compound	space group	theory	result	expt.
tetragonal calcium sulfate	No. 88	DFT-PBE	D_calc 3.17 g/cc; formation energy with respect to competing phases 70 meV/atom; crystal binding energy relative to isolated atoms 5.02 eV atom⁻¹	CaSO4 (Cmcm): cohesive energy = 2887.8 kJ/mol, or 4.9883 eV per atom (298 K, enthalpy of atomisation at 298.15 K); CaSO4 (anhydrite, Cmcm): density = 2.93 g/cm³
rhombohedral SrThN2	No. 166	r2SCAN+rVV10	E_form -1.6 eV atom⁻¹	-